Calculated properties

Compound & Space group & System & Theory & Remark & Result & experimental value \\
\hline
orthorhombic calcium zirconate(0 0 1) surface & - & d_slab = 8.3 Å & DFT-PBEsol & - & ionization energy 5.89 eV & - \\
filled β-Mn-type Mo₃Pt₂N(0 0 1) surface & - & d_slab = 6.8 Å & HISS & doubtful: it includes the strain energy of another functional's geometry & surface energy 3.04 J/m² & - \\
SmPdZn & P-62m & - & DFT-r2SCAN & - & magnetic moment 1.96 μB per atom & - \\
MgScAu₂ & P6₃/mmc & neutral gold monovacancy, 32-atom host supercell & DFT-r2SCAN & - & density of states within about 0.4 eV of the Fermi level 0.545 states/eV per atom & - \\
B3PAsSb & Cm & (010) surface, 8.5 Å film & PBEsol+D3(BJ) & - & electron affinity 4.67 eV & - \\
AuIn₄Sb(11-20) surface & R-3m & d_slab = 6.9 Å & DFT-HSE06 & - & density of states within about 0.2 eV of the Fermi level 0.383 states/eV per atom & - \\
Ba₂SeH₂ & I4/mmm & - & PET-MAD-S 1.6+D3(BJ) (machine-learned potential) & - & shear modulus (Hill average) 22.04 GPa; Young's modulus (Hill average) 54.79 GPa; Poisson's ratio (Hill average) 0.243; longitudinal speed of sound in a polycrystal 3.607 km/s; transverse speed of sound in a polycrystal 2.103 km/s; elastic Debye temperature 241.8 K & - \\
Cs₂MoOBr₅(1 0 0) surface & I4mm & d_slab = 15.0 Å & r2SCAN+D3(BJ) & doubtful: it includes the strain energy of another functional's geometry & surface energy 0.16 J/m² & - \\
NaBa₃P & P6₃/mmc & - & PET-OMat-S (machine-learned potential) & - & volume 55.1 Å³ per atom & - \\
In₆Sn(10-10) surface & R-3 & d_slab = 8.1 Å & DFT-HSE06 & doubtful & density of states within about 0.2 eV of the Fermi level 0.320 states/eV per atom & - \\
Mg2Pd3As2 & C2/m & neutral Pd-on-Mg antisite, 28-atom cell & DFT-r2SCAN & - & density of states within about 0.4 eV of the Fermi level 0.374 states/eV per atom & - \\
TaWGeSi₃ & P4mm & substitutional niobium on the tungsten site, 1/4 substitution & WC & doubtful: it includes the strain energy of another functional's geometry & substitution energy -0.68 eV & - \\
Sr2OsH6 & Fm-3m & - & DFT-r2SCAN & - & computed widest gap near the Fermi level 2.784 eV; computed gap between filled and empty levels 2.784 eV & - \\
Sc2Ta3C4 & C2/m & - & DFT-PBEsol & - & density of states within about 0.4 eV of the Fermi level 0.311 states/eV per atom & - \\
Rb9BaCu2Sb4 & Cm & close pair & DFT-PBEsol & doubtful: the reference from which the result counts may be unsound & interaction energy of the pair (negative for attraction) -0.524 eV & - \\
BaZnCl₄ & Pbcn & neutral chlorine interstitial, 24-atom cell, chemical potentials of the pure elements & DFT-PBEsol & - & formation energy 0.85 eV & - \\
A-site-ordered perovskite CaMn₃V₄O₁₂ & - & - & r2SCAN+rVV10 & - & density of states within about 0.4 eV of the Fermi level 0.343 states/eV per atom; spin polarisation near the Fermi level 99.94 %; largest spin moment on one atom 3.729 μB & - \\
BaAg2Sb2 & P4/nmm & (110) surface, 9.5 Å film & DFT-PBEsol & - & work function 4.03 eV & - \\
Nb₂S(1 0 0) surface & C2/m & d_slab = 6.8 Å & DFT-PBEsol & - & work function 3.95 eV & - \\
FeNi₅(0 1 0) surface & Cmmm & d_slab = 5.2 Å & DFT-PBEsol & - & magnetic moment 1.07 μB per atom & - \\
ZnMoO4 & P2/c & Si substituting for Zn, 1 in 4 & DFT-HSE06 & - & computed widest gap near the Fermi level 1.673 eV; computed gap between filled and empty levels 1.673 eV & undoped ZnMoO4 (wolframite, P2/c): band gap 3.22 eV \\
Li₄V₄Os₄SnPb₃ & P-43m & - & DFT-r2SCAN & - & formation energy 0.00 eV per atom & - \\
ilmenite-type magnesium titanate & - & substitutional palladium on the titanium site, 1/8 substitution & BLYP & - & computed widest gap near the Fermi level 2.418 eV; computed gap between filled and empty levels 2.418 eV & undoped MgTiO3 (R-3): band gap 3.7 eV (298 K) \\
LaCo₂Ga₅ & Immm & - & WC & doubtful: it includes the strain energy of another functional's geometry & formation energy -0.48 eV per atom & - \\
TaVGe & P4/nmm & - & PET-OMat-S (machine-learned potential) & - & lowest optical phonon at the zone centre (negative if imaginary) 71.41 cm⁻¹ & - \\
Ba₅Mg₄Au₄ & P-1 & - & DFT-PBEsol & - & density of states within about 0.4 eV of the Fermi level 0.756 states/eV per atom & - \\
CaAl₂SiO₆ & Cc & substitutional germanium on the silicon site, 1/4 substitution & BEEF-vdW & - & computed widest gap near the Fermi level 4.518 eV; computed gap between filled and empty levels 4.518 eV & - \\
OsTe2 & Pnnm & (010) surface, 16.0 Å film & N12 & - & ionization energy 4.40 eV & - \\
LiOsCl₆ & C2/m & neutral hydrogen in an interstitial position, 32-atom host supercell & PBE0 & - & computed gap between filled and empty levels 1.086 eV; net spin moment of the cell 1 μB; largest spin moment on one atom 1.889 μB & - \\
Ag₂TeI₆ & P-31m & - & PET-OMat-S+D3(BJ) (machine-learned potential) & - & elastic constant C11 28.63 GPa; elastic constant C12 10.06 GPa; elastic constant C13 4.47 GPa; elastic constant C33 15.38 GPa; elastic constant C44 -0.15 GPa & - \\
TbNi₂Si₂(1 0 0) surface & I4/mmm & d_slab = 5.9 Å & MACE-MPA-0 (machine-learned potential) & - & surface energy 1.64 J/m² & - \\
La₃NTeSe & P2₁/m & - & DFT-PBEsol & - & bulk modulus 49 GPa & - \\